Computed values

crystal	symmetry	method	shear modulus μ [GPa]	E-modulus [GPa]	Poisson's ratio (μ)	volumetric mass density [g cm⁻³]	bulk modulus (K) [GPa]	universal elastic anisotropy (A_U)
ScCr2B2	I4/mmm, No. 139	DFT (r2SCAN)	101	263	0.31	5.33	225	13
Ba6W2ON6	R-3, No. 148	DFT (r2SCAN)	25.3	65.8	0.30	6.38	53.4	0.69
elpasolite Cs2KCrF6	-	r²SCAN+U	20.6	52.8	0.28	4.30	40.9	0.42
MgSb2O2(PO4)2	P1, No. 1	DFT (r2SCAN)	27.4	70.4	0.28	3.88	48.4	2.0